DFT results

DFT-PBEsol run on Fe5Rh (C2/m), (100) surface, 4.3 Å film finished: work function = 3.96 eV
DFT-r2SCAN run on trigonal GaAl2P3 (P3m1, trigonal), neutral Al on the P site (site 2 of 6), 48-atom cell finished: mean outward shift of the defect site's first shell of neighbours = 0.111 Å, largest shift of a host atom = 0.132 Å
DFT-HSE06 run on orthorhombic Rb2Cs2Au8AsP3 (C222, orthorhombic) finished: median energy of the optical transitions = 3.372 eV
DFT (LDA) run on tetragonal MgAuZn2 (I-4m2, tetragonal), (100) facet, 12.2 Å film (remark: doubtful: it includes the strain energy of another functional's geometry) finished: surface energy = 1.16 J/m2
MACE-MPA-0 (machine-learned potential) run on tau-MnAl (P4/mmm), Ir substituting for Mn, 1 in 16 finished: substitution energy = -1.08 eV
r2SCAN+rVV10 run on AlB2-type MgB2 (P6/mmm, hexagonal), Ag incorporated on the Mg sublattice, 1 in 24 (remark: doubtful) finished: substitution energy = 2.18 eV
sX-LDA run on RbNbI4Cl2 (P-1) (remark: doubtful: it includes the strain energy of another functional's geometry) finished: energy of mixing from RbNbCl6 and RbNbI6 in the R-3 structure = 4.009 meV/atom
DFT-HSE06 run on hexagonal SrAuAs (P-6m2, hexagonal), (11-20) facet, 4.4 Å film finished: calculated band gap = 0.98 eV
MACE-MPA-0 (machine-learned potential) run on orthorhombic NbCoPtAl (F222, orthorhombic) finished: volume = 14.5 Å³/atom
DFT-HSE06 run on monoclinic Cs2AgCl7 (C2/m, monoclinic), neutral Cl vacancy (2-fold site), 30-atom cell finished: calculated widest gap near the Fermi level = 1.646 eV, calculated gap between filled and empty levels = 1.231 eV, net spin moment of the cell = 1 μB, largest spin moment on one atom = 0.282 μB
DFT-PBEsol run on trigonal Ni2Au3CuSn6 (P-31m, trigonal) finished: bulk modulus = 105 GPa
r2SCAN+SOC run on tetragonal LaNb2Al4 (I4/mmm, tetragonal), (100) facet, 3.5 Å film finished: surface energy = 1.77 J/m2
DFT-r2SCAN run on tetragonal CaLaSe2 (P4/mmm, tetragonal), neutral Ca on the La site, 32-atom cell finished: mean outward shift of the defect site's first shell of neighbours = -0.053 Å, largest shift of a host atom = 0.056 Å
DFT-HSE06 run on rhombohedral Sn2GeSi3N8 (R3m, rhombohedral), neutral N vacancy (next to 1 Ge and 3 Si), 28-atom cell, from the pure elements (remark: doubtful: it includes the strain energy of another functional's geometry) finished: defect formation energy = 3.52 eV
DFT-r2SCAN run on triclinic Pt2CuS4 (P-1, triclinic), I incorporated on the S sublattice (next to 2 Cu and 2 Pt), 1 in 24 finished: substitution energy = 1.09 eV
DFT-HSE06 run on In3Al2NP4 (Cm), neutral Al vacancy (next to 1 N), 30-atom cell finished: calculated widest gap near the Fermi level = 0.972 eV, calculated gap between filled and empty levels = 0.000 eV